| Compound | Space group | Case | Theory | Energy of formation [eV per atom] | measured |
|---|---|---|---|---|---|
| BaCdSb2Yb | No. 36 | - | r2SCAN+rVV10 | -1.05 | - |
| BiClO2Sr | No. 63 | - | HSE06 | -2.05 | - |
| V2N | Pnnm | - | r2SCAN | -1.08 | V2N (P-31m): formation enthalpy = -0.9138 eV/atom (298 K) |
| PtGaAl | F-43m | - | r2SCAN | -0.81 | - |
| AlAuSr | No. 62 | - | r2SCAN | -0.66 | - |
| BaPdTe | No. 187 | - | r2SCAN+rVV10 | -1.35 | - |
| Br6CdCs2Sr | No. 164 | - | r2SCAN+rVV10 | -1.87 | - |
| O6RbSe2Y | No. 62 | - | r2SCAN | -1.94 | - |
| CdH4O4Zn | No. 164 | - | r2SCAN+rVV10 | -1.21 | - |
| alpha-BiB3O6 | C2 | - | r2SCAN+D3 | -2.31 | - |
| Ba4Zn(PO4)3 | P-3m1 | - | r2SCAN | -2.92 | - |
| B2ReU | No. 62 | - | r2SCAN | -0.48 | - |
| LaP3 | No. 12 | - | r2SCAN | -0.85 | - |
| Bi2Zn5S8 | P-4m2 | - | r2SCAN+rVV10 | -0.72 | - |
| Ba2P2S6 | No. 14 | - | r2SCAN+rVV10 | -1.40 | - |
| Bi2O4Sr | No. 12 | - | PBEsol | -1.75 | - |
| Ba2Bi | R-3m | no spin | r2SCAN+rVV10 | -0.82 | - |
| Rh2CoGa | Fm-3m | - | r2SCAN | -0.37 | - |
| L12 LaTl3 | - | - | r2SCAN | -0.43 | formation enthalpy = -181 kJ/mol, or -0.468 eV/atom (AuCu3 type, 298 K, calorimetry) |
| ClNbO4 | No. 9 | - | r2SCAN+rVV10 | -1.54 | - |
| Ca3GeO | No. 190 | - | r2SCAN | -1.72 | - |
| LiTl2 | I4/mmm | - | r2SCAN | -0.14 | - |
| Cr2H6Y | No. 51 | - | PBEsol | -0.28 | - |
| CdIBr | P3m1 | - | rev-vdW-DF2 | -0.71 | - |